{"formula": "α-cristobalite SiO2(101) with 4.9 single silanols per nm²", "case": "band of the bend of OH bonded to Si (mixed with the Si-O stretch of OH bonded to Si; motion of the slab's own bonds; 4 modes per cell) at the reacting site after the step O-SiMe3* + SiCl4 → O-SiCl3* + SiMe3Cl (earlier: SiMe3(NMe2) binds at O-H and loses NMe2 as HNMe2), 1.6 nm² cell", "xc": "rev-vdW-DF2", "remark": "not checked against measurements; the product may have lower forms", "IR intensity per cell with the field normal to the surface [km/mol]": 320}